{"formula": "strontium cobalt copper antimonide (Sr2Co4CuSb3)", "sg": "No. 115", "xc": "r2SCAN", "magnetic moment per atom [Bohr magnetons per atom]": 0.47}
{"formula": "barium strontium scandium oxide (BaSrSc4O8)", "sg": "No. 216", "xc": "HSE06", "formation energy [eV/atom]": -3.45}
{"formula": "V2GaS4", "sg": "I41/amd", "case": "+2% uniaxial strain along [110]", "xc": "r2SCAN", "density of states within about 0.4 eV of the Fermi energy [states/eV per atom]": 0.450, "max. atomic spin moment m_s [μB]": 2.066, "strain-induced change in total energy [meV atom⁻¹]": 2.323, "axial stress under uniaxial loading (tensile positive) [GPa]": 1.942}
{"formula": "intermetallic ErMg2La", "sg": "No. 225", "xc": "PBEsol", "max. atomic spin moment m_s [μB]": 2.386}
{"formula": "LaScAl2O6", "sg": "P-3m1", "case": "+1% uniaxial strain along [11-20]", "xc": "optB88-vdW", "calculated minimum vertical band gap [eV]": 3.882}
{"formula": "Ni2SbPO8", "sg": "No. 44", "xc": "PBEsol", "remark": "without LO-TO splitting", "highest optical phonon frequency at Γ [1/cm]": 814}
{"formula": "Al4BN4Sb", "sg": "R3m", "xc": "r2SCAN", "crystallographic density D_x [g/cm3]": 3.936, "mean nearest-neighbour distance [angstrom]": 1.894, "unit cell dimension a [angstrom]": 2.994, "c-axis length [angstrom]": 48.34, "mean radius of the first coordination shell around the antimony site [angstrom]": 2.376}
{"formula": "CaCu2Se2", "sg": "P-3m1", "xc": "PBEsol+D3(BJ)", "m_e* [mₑ]": 0.12}
{"formula": "intermetallic FeNiAg2", "sg": "No. 99", "xc": "PBEsol", "min. optical phonon freq. at Γ (imag. as negative) [1/cm]": 93.14}
{"formula": "AsOFCl2", "sg": "No. 14", "case": "at 2 GPa", "xc": "r2SCAN+D3(BJ)", "average volume per atom [Å³ per atom]": 19.6}
{"formula": "Ta2Y3N5O2", "sg": "No. 139", "xc": "SCAN", "calculated minimum vertical band gap [eV]": 0.759}
{"formula": "PdSiSe3", "sg": "No. 12", "xc": "rev-vdW-DF2", "average volume per atom [Å³ per atom]": 23.9}